r2SCAN gives an In atom (bonded to 6 O; 3.96 Å from the defect) at interstitial H (charge +1; as a hydroxyl; nearest metals Zn at 2.5 Å, In at 2.6 Å, In at 2.6 Å, In at 3.3 Å and Zn at 3.4 Å) in amorphous phase of In-Ga-Zn-O with 4:1:1 cation stoichiometry (remark: such values missed their lab check, which had only other elements; a learned potential made the glass) a ¹¹⁵In nuclear quadrupole coupling constant (C_Q) of 178 MHz and an EFG asymmetry parameter η of 0.66.
r2SCAN+rVV10 with PBEsol's Born charges and ε∞ gives perovskite BaZrO3 with 1 Al for Zr and 1 F for O in 8 formula units (lowest arrangement found, stress-free, space group P4, pseudocubic axes a ≤ b ≤ c, single domain at 0 K and fixed strain) (remark: not checked against measurements; its symmetry isn't settled) a large-signal εr (E ∥ c, ±1 MV/cm) of 44.2, a dielectric polarization induced by a c-axis bias of 1 MV/cm of the stiffer polarity of 3.79 μC/cm², a capacitive energy density on charging to 1 MV/cm along +c or −c, whichever is dielectrically stiffer of 1.87 J/cm³, a ΔPc at 1 MV/cm (E ∥ c, softer sense) of 3.87 μC/cm² and a volumetric energy density stored on charging to 1 MV/cm along c with the softer bias polarity of 1.93 J/cm³.
HSE06 on r2SCAN geometries gives an O atom (bonded to 1 In and 2 Ga; 3.97 Å from the defect) at an O vacancy (charge +2; the missing O was bonded to 2 In and 1 Ga; nearest metals Ga at 2.1 Å, In at 2.2 Å, In at 2.4 Å, Ga at 2.9 Å and Ga at 3.4 Å) in amorphous In-Ga oxide (In:Ga = 1:2) (remark: such values missed their lab check; a learned potential made the glass) a ¹⁷O quadrupole coupling C_Q (eQV_zz/h) of 4.88 MHz.
RPBE//r2SCAN+rVV10 gives the reaction Ga(OH)* + Cl* + H2O(g) → Ga(OH)2* + HCl(g) at a top Ga atom (originally bonded to 3 N and 2 Cl) on GaN(0001) with Cl:Ga(top) = 3:4 (1.05 nm² cell) (remark: not checked against measurements; the polar slab has an unscreened field) an energy of reaction for ligand uptake of 0.17 eV.
optB88-vdW on rev-vdW-DF2 geometries gives an ordered monolayer of the sulfonic acid C4H10O3S (R-SO3H → RSO3* + H*, R = butyl, H* on a surface anion) on clean monoclinic ZrO2(001) (3.73 molecules per nm², 1 per cell) (remark: not checked against measurements; the surface may rebuild to a lower form) a reaction energy per molecule relative to the uncoated surface and gas-phase molecules (negative = favorable) of -3.21 eV.
optB88-vdW//rev-vdW-DF2 gives SiH3SiHSiH3 adsorbed on the Si-terminated (111) face of C54-type TiSi2 after preadsorption of 15.4 F atoms per nm² (1.36 nm² cell) (remark: the same calculation in rev-vdW-DF2 missed its lab check on clean surfaces; the surface itself rearranges; the layer rearranges into a lower form than its reference; the layer has a lower arrangement that the search missed; may include a further rebuilding of the surface) an energy of formation from SiH4(g) and H2(g) of 0.17 eV and a change in adsorption energy relative to the clean surface (positive = weaker binding) of 0.87 eV.
r2SCAN gives P on Si's site at the threading edge (a-type) dislocation in SiC (P63mc) (4H polytype, Burgers vector 1/3⟨11-20⟩, line along [0001], glide plane (1-100), lowest core structure found, one defect per 10.1 Å of line) (remark: not checked against measurements) a Fermi level above the bulk VBM at which the defect at the core changes between charge states +1 and 0 of 0.99 eV and a Fermi level above the bulk VBM at which the defect at the core changes between charge states 0 and -1 of 1.24 eV.
rev-vdW-DF2 with HSE06 band edges predicts that a Bi-for-S substitution (BiS) in ordered GeSe0.75S0.25 (#2) (an ordered alloy, with the pure elements as reservoirs) (remark: not checked against measurements) has a defect formation energy at mid-gap of 1.76 eV and a favored charge state for the Fermi level at the gap center of -1 e.
HSE06 on r2SCAN+rVV10 geometries predicts that Li-Ga co-doped wurtzite ZnO with 16.7% Li and 16.7% Ga on the cation sites (stress-free, one quasi-random Zn32Li8Ga8O48 cell) (remark: this method missed its lab check) has a computed band gap (counting any defect levels) of 2.24 eV.
r2SCAN ΔSCF on r2SCAN+rVV10 geometries gives a Cl atom (bonded to Hf, and to Si of the surface; Cl-Hf 2.65 Å, Cl-surface Si 2.21 Å) of intact adsorbed HfCp2Cl2 on surface of dried amorphous SiO2, with exposed Si atoms under strain and 1.4 free OH per square nanometre (coverage 0.69 per nm²) (remark: its lab check passed, but had no case like this; one small patch, and a learned potential made the glass; the surface is metastable, as it has a lower form) a Cl 2p3/2 binding energy (referenced to the vacuum level of the adsorbate-free surface, calibrated to one measured line) of 205.99 eV.
r2SCAN gives the complex formed by a C-for-O substitution and a Sn-for-Ga substitution (CO–SnGa) in β-Ga2O3 (#12) (charge +1, on the O site with 3 Ga at 1.84 to 1.94 Å and the Ga site with 6 O at 1.94 to 2.07 Å) (remark: such values missed their lab check) an initial-state O 1s core-level shift ΔEB with respect to the perfect crystal for the atom at 2.1 Å from the defect centre of 2.63 eV, a ΔEB(O 1s) relative to the perfect crystal (initial state, mean of 2 atoms 2.3 Å from the defect centre) of 0.47 eV, a ΔEB(O 1s) relative to the perfect crystal (initial state, mean of 2 atoms 2.5 Å from the defect centre) of 0.68 eV, an initial-state O 1s core-level shift ΔEB with respect to the perfect crystal for the atom at 3.0 Å from the defect centre of 0.59 eV, an initial-state O 1s core-level shift ΔEB with respect to the perfect crystal for the atom at 3.2 Å from the defect centre of 0.58 eV and a ΔEB(O 1s) relative to the perfect crystal (initial state, mean of 2 atoms 3.7 Å from the defect centre) of 0.14 eV.
PBEsol with a finer k-mesh on r2SCAN+rVV10 geometries gives an orthorhombic (Pca2_1) HfO2(001) ferroelectric capacitor with Mo(110) electrodes at zero bias (8 cation planes thick, bcc Mo strained to fit the film, abrupt single-domain model, polarization counted from cubic fluorite, with 1/2 O added for each outermost cation at its top interface, polarized away from the top interface) (remark: not checked against measurements; includes any change in the interface's reconstruction) an uncorrected ΔEox (stoichiometric → oxidised interface, vs. O2 at 0 K) of -4.06 eV per O added.
LC-ωPBE-D3(BJ)/SMD//B3LYP-D4 predicts that the aqueous cleavage of the Ge-Si bond of Ge(OH)3-SiH3 (a cluster model of SiGe) by HF with H3O⁺ (3 further explicit waters, etchant at 1 mol/L, its parts already together, associative path) (remark: this method missed its lab check; the change with temperature is unreliable; ωB97M-V's barriers for Ge and SiGe are far above those from measured etch rates) has a log10 of the pseudo-first-order Eyring rate constant per bond in s⁻¹ at 80 °C and 1 mol/L preassociated etchant of -19.3.
ωB97M-V/SMD//B3LYP-D4 with no outer waters gives [TeF3(OH)](aq) (seesaw, singlet) a highest occupied orbital eigenvalue εH of -11.782 eV, a LUMO energy (may be a diffuse state) of -0.202 eV, a continuum solvation free energy ΔG_solv of -80.5 kJ/mol and a molecular dipole moment of 5.00 D.
HSE06 ΔSCF on r2SCAN geometries gives an In atom (neighbours O at 2.10, 2.20, 2.20, 2.20 and 2.39 Å; H at 1.89 Å; nearest metal In at 3.04 Å; 1.89 Å from the defect) at an O vacancy holding one H (charge +1; as H on metal; the missing O was bonded to 3 In and 1 Ga; nearest metals In at 2.1 Å, In at 2.1 Å, Ga at 2.4 Å, In at 2.6 Å and In at 3.6 Å) in indium gallium oxide (amorphous, 3 In per 1 Ga) (remark: not checked against measurements; a learned potential made the glass; without the cell's charged background, about 0.2 eV higher per unit of positive charge) an In 3d core-level binding energy shift relative to the In average in the defect-free film of 0.35 eV.
PBEsol predicts that a Zr adatom on Mo(100) has a nearest Mo neighbor distance in the transition-state geometry of the most favorable hop of 2.42 angstrom, a Δz from the clean surface's topmost atom, at the saddle point of the hop with the lowest activation energy of 1.31 angstrom, a Bader charge at the saddle point for the most favorable hop of 0.71 e and an absolute Hirshfeld spin moment of the adatom at the saddle point of the easiest hop of 0.00 μ_B.